PBEsol on HSE06 geometries run on ordered Hf0.5Zr0.5O2 in No. 7, Cr at the Hf position, polar orthorhombic phase, Hf and Zr in alternate (001) planes, charge 0, spin 1, about C1 symmetry, nucleus: Zr with 7 O at 2.04 to 2.33 Å, 3.34 Å from the atom with the most spin finished: net spin on the atom (in its Voronoi cell) = 0.006 electrons